Simulation summary

compound & space group & method & result \\
\hline
KCaAsO4·8H2O & Amm2 & r2SCAN+rVV10 & magnetic moment 0.00 μ_B/atom \\
AgSbTe3 & C2/m & r2SCAN+rVV10 & mass density 6.92 g/cm^3; signed distance to the hull of all other phases (positive above) 12 meV atom⁻¹; energy of cohesion 2.77 eV/atom; electronic DOS g(E_F) 0.37 per eV per atom \\